DFT results

compound & system & theory & remark & initial-state chemical shift of the In 1s binding energy from its mean in the defect-free film [eV] & defect-induced initial-state shift in the In 1s binding energy of the same atom [eV] \\
\hline
amorphous InGaZnO4 of low density (5.53 g/cm³) & In atom (bonded to 5 O; to 6 O without the defect; 2.38 Å from the defect) at an O vacancy (charge 0; the missing O was bonded to 3 In and 1 Ga; nearest metals In at 2.2 Å, Ga at 2.2 Å, In at 2.4 Å, In at 2.8 Å and In at 3.0 Å) & r2SCAN & not checked against measurements; a learned potential made the glass; with the core hole its sign may differ & 0.24 & 0.33 \\